Q: What does DFT-HSE06 give for a near-interface O_i at the Al₀.₂₅Ga₀.₇₅N(0001)/Al₂O₃ interface (0.9 Å into the amorphous Al2O3 from interface 1, the Ga face, (0001), of Al0.25Ga0.75N against Al2O3, bonded to 3 Al at charge +1, bonded to 3 Al at charge -2) (remark: one site in one model; shallow levels aren't counted; the defect moves or rebonds away from this site; its depth differs with its charge)?
A: The stable charge state at the VBM of Al₀.₂₅Ga₀.₇₅N is 1 e and the stable charge state at the CBM of Al₀.₂₅Ga₀.₇₅N is -2 e.